{"compound": "La6CoSn2", "space_group": "P-62m", "system": "-0.75% (0001) biaxial strain", "method": "AM05", "electronic DOS in a window of about ±0.2 eV centered on the Fermi energy [states/eV per atom]": 1.375}
{"compound": "arsenic monoselenide", "space_group": "P63/mmc", "system": "4.5 GPa", "method": "HSE06+D3(BJ)", "remark": "doubtful", "electronic DOS in a window of about ±0.2 eV centered on the Fermi energy [states/eV per atom]": 0.655}
{"compound": "V4Mn", "space_group": "I4/m", "method": "LDA", "electronic DOS in a window of about ±0.2 eV centered on the Fermi energy [states/eV per atom]": 1.097}
{"compound": "TaMo2N3", "space_group": "R32", "method": "optB88-vdW", "electronic DOS in a window of about ±0.2 eV centered on the Fermi energy [states/eV per atom]": 0.525}